the fcc Rh(111) / 12.4 Cl atoms per nm² / fcc Rh(111) junction, listed from the bottom up, close-packed rows parallel, the two leads twinned; r2SCAN (remark: an idealized interface); mean Bader charge of the interlayer's Cl atoms: -0.41 e; shortest Cl-Rh distance: 2.35 Å